Computed values

1. FrKAg₂Te₂ (#164): r2SCAN incompressibility 26 GPa
2. TaNi₄Zn (#216): PBEsol incompressibility 223 GPa
3. HfZrNb₄N₂ (#11), 2/2 superlattice: PET-OMAD-S (machine-learned potential) incompressibility 177 GPa
4. TiPdNiAl (#216): MACE-MPA-0 (machine-learned potential) incompressibility 144 GPa
5. AlGaN₂ (#156), 1/1 superlattice: PBEsol incompressibility 196 GPa
6. TaIr₂Co (#40): PET-OMat-S (machine-learned potential) incompressibility 275 GPa
7. dimolybdenum carbide (#164): HSE06 incompressibility 305 GPa; vs lab value: Mo2C (phase not stated): bulk modulus 307 GPa
8. Mo₂Pd₃Au₃ (#47), 1/1 superlattice: EAM (force field) incompressibility 154 GPa
9. molybdenum monoarsenide (#109): r2SCAN incompressibility 197 GPa
10. Sr₂LiCuP₂ (#25), 1/1 superlattice: PET-OMat-S (machine-learned potential) incompressibility 51 GPa
11. Sc₄Hf₂TlIn (#123), 1/1 superlattice: PET-OMat-S (machine-learned potential) incompressibility 69 GPa
12. Ir₃Ge₂ (#164): PET-OMat-S (machine-learned potential) incompressibility 205 GPa
13. CuPdAu2Ni2Sn4 (P3m1), 1 + 1 superlattice: PET-OMat-S (machine-learned potential) incompressibility 99 GPa
14. Zn₂VSe₂S₂ (#5), 1/1 superlattice: SevenNet-l3i5 (machine-learned potential) incompressibility 36 GPa
15. LiIr₂Si (#225): PBEsol incompressibility 253 GPa
16. CuNiO₂ (#115), 2/2 superlattice: PBEsol incompressibility 186 GPa
17. NbS₂H (#160): HSE06+D3(BJ) incompressibility 73 GPa
18. MgZnC (#216), 1/1 superlattice: PBEsol incompressibility 120 GPa
19. Fe₂Pd₃Au (#65): EAM (force field) incompressibility 182 GPa
20. Fe3Pd2Pt2Ni (I4mm), 1 + 1 superlattice: MACE-MPA-0 (machine-learned potential) incompressibility 183 GPa
21. NaRhSe₂ (#166): PBEsol incompressibility 58 GPa
22. SiGeS₄ (#82), 1/1 superlattice: PET-OMat-S (machine-learned potential) incompressibility 22 GPa
23. 1T-palladium diselenide: HSE06+D3(BJ) incompressibility 84 GPa
24. CoMoAs₂ (#194): MACE-MPA-0 (machine-learned potential) incompressibility 180 GPa